compound & space group & case & method & result \\
\hline
CaIr$_3$B$_2$ & P6/mmm & 193Ir Mössbauer spectrum & DFT-r2SCAN & Ir isomer shift relative to Ir metal -0.17 mm/s \\
NbMoIrPt & Pmmm & 193Ir Mössbauer spectrum & DFT-r2SCAN & Ir isomer shift relative to Ir metal 0.86 mm/s \\
TiRhIrGa & F-43m & 193Ir Mössbauer spectrum & DFT-r2SCAN & Ir isomer shift relative to Ir metal 0.29 mm/s; Ir quadrupole splitting 0.00 mm/s \\
MgRh$_2$IrO$_6$ & R3 & 193Ir Mössbauer spectrum & DFT-r2SCAN & Ir isomer shift relative to Ir metal -1.17 mm/s \\
Zr4IrPd & Cmmm & 193Ir Mössbauer spectrum & DFT-r2SCAN & Ir isomer shift relative to Ir metal 2.09 mm/s \\
Sc2IrAgC & P4/mmm & 193Ir Mössbauer spectrum & DFT-r2SCAN & Ir isomer shift relative to Ir metal 1.24 mm/s \\
NiGeIrO$_6$ & P-31c & 193Ir Mössbauer spectrum & DFT-r2SCAN & Ir isomer shift relative to Ir metal 0.67 mm/s \\
IrSe$_2$Br$_{12}$ & C2/m & 193Ir Mössbauer spectrum & r2SCAN+rVV10 & Ir isomer shift relative to Ir metal -1.09 mm/s \\